First-principles data

formula & symmetry & theory & average hole effective mass [m_e] \\
\hline
Mg5CdS6 & P31m & r2SCAN, averaged at 300 K, over all directions & 2.04 \\